Simulation summary

Task: estimate the DFT-PBEsol result for Zn3Pd3ScMg5 (Imm2).
Answer: ΔEf -0.43 eV/atom

Task: estimate the DFT (LDA) result for PdHfSi (P-62m).
Answer: electronic DOS in a window of about ±0.2 eV centered on the Fermi energy 0.383 states/eV per atom

Task: estimate the DFT-r2SCAN result for Zn3PI3 (Pm) (-1.2% uniaxial strain along [100]).
Answer: distance from Zn to its farthest first-shell neighbor 2.313 angstrom and mean transverse strain ε_trans 0.202 %

Task: estimate the DFT (LDA) result for Ti4C2GeAl (P-6m2) (remark: doubtful: it includes the strain energy of another functional's geometry).
Answer: ΔEf -0.84 eV/atom

Q: What does DFT-PBEsol give for wolframite-type TaInO4 (+1% uniaxial strain along [010], other dimensions held)?
A: The strain energy is 0.934 meV/atom and the σ (uniaxial, tension positive) is 2.461 GPa.

Task: estimate the HSE03 result for ZrVCr4 (F-43m).
Answer: compression modulus 230 GPa

Q: What does SevenNet-l3i5 (machine-learned potential) give for OsThH6 (R-3m) (remark: without LO-TO splitting)?
A: The highest phonon wavenumber at q = 0 (without LO–TO splitting) is 2151 cm⁻¹.

Task: estimate the DFT-PBEsol result for LiYO2 (R-3m).
Answer: refractive index n (λ = 193 nm) 2.050, Im(ñ) at 193 nm 1.289, n∞ (orientational average) 1.863 and refractive index difference ne − no -0.237

Q: What does DFT-PBEsol give for ZrNi3B (Pm-3m)?
A: The lowest zone-centre optic mode frequency (negative when imaginary) is -109.9 cm⁻¹.

Q: What does rMS-RPBEl give for Al4Ni3Ru (Im-3m)?
A: The calculated band gap Eg is 0.00 eV.

Task: estimate the r2SCAN+rVV10 result for SnSb2Te4 (R-3m) (-0.5% uniaxial strain along [1-100]).
Answer: strain energy 0.153 meV/atom and σ (uniaxial, tension positive) -0.272 GPa

Task: estimate the DFT-r2SCAN result for SrZrSi2O7 (Cmcm).
Answer: ΔEf -3.28 eV/atom

Task: estimate the DFT-r2SCAN result for LiVZr (P4/nmm) (at 2.5 GPa).
Answer: electronic DOS in a window of about ±0.2 eV centered on the Fermi energy 0.829 states/eV per atom

Q: What does optB88-vdW give for CdIn2PbO6 (R-3) (remark: doubtful: it includes the strain energy of another functional's geometry)?
A: The ΔEf is -1.40 eV/atom.

Task: estimate the DFT-HSE06 result for Ag4SrBa3Se6 (Cm) (-1.5% biaxial strain in the (100) plane).
Answer: atomic volume 27.5 Å³ per atom

Q: What does DFT-PBEsol give for Nb2CSb (P63/mmc) (on the lattice of Hf2CSb)?
A: The electronic DOS in a window of about ±0.2 eV centered on the Fermi energy is 0.707 states/eV per atom.

Q: What does r2SCAN+D4 give for Zn3Mg2S4Se (I-4m2)?
A: The me* is 0.22 m₀.

Task: estimate the DFT-PBEsol result for AgNiMg2 (Fm-3m).
Answer: compression modulus 84 GPa

Q: What does B3PW91 give for Y3Sc2GaN6 (Cmmm)?
A: The calculated band gap Eg is 1.75 eV.

Q: What does DFT-PBEsol give for karelianite (V2O3) (+1% biaxial strain in the (11-20) plane)?
A: The electronic DOS in a window of about ±0.2 eV centered on the Fermi energy is 0.305 states/eV per atom, the spin polarization around the Fermi energy is 14.86 %, the largest atomic spin magnetic moment is 0.869 μB, the strain energy is 2.450 meV/atom and the avg. in-plane stress (+ = tension) is 4.151 GPa.
In the lab, unstrained V2O3 (R-3c) shows an ordered moment of 1.2 μB (for V).

Task: estimate the DFT-r2SCAN result for Ga2Li2Se3Te (C2) (+2% biaxial strain in the (010) plane, other dimensions held).
Answer: lowest zone-centre optic mode frequency (negative when imaginary) 68.27 cm⁻¹, average ε∞ 5.687 and n∞ (orientational average) 2.385

Task: estimate the DD-r2SCANH result for GaAgTe2 (I-42d) (-1.5% biaxial strain in the (110) plane).
Answer: calculated direct band gap 1.340 eV
Experimentally, unstrained GaAgTe2 (chalcopyrite, I-42d) has a band gap of 1.32 eV (300 K).

Task: estimate the optB88-vdW result for Ta3VC2Si2 (Pm).
Answer: atomic volume 13.4 Å³ per atom

Task: estimate the DFT-PBEsol result for Al4GaN5 (I-4).
Answer: static dielectric constant 8.8